DFT results

According to r²SCAN + SOC, Td-NbIrTe₄ (r2SCAN structure, axes a < b < c) (remark: without dispersion, so weakly bound layers or chains may lie too far apart; its Fermi surface is small, so slight doping could change this greatly) has an average Fermi velocity of 1.92 ×10⁵ m/s.